[r2SCAN meta-GGA] beta-gallium(III) oxide [C2/m, #12], vacant Ga site complexed with a Si atom occupying a Ga lattice site, charge -2, 4-fold Ga site, Ci symmetry slightly distorted from C_2h: average Si–O bond length over 2 bonds to the defect Si = 1.750 Å, total magnetic moment (spin contribution) = 0 μB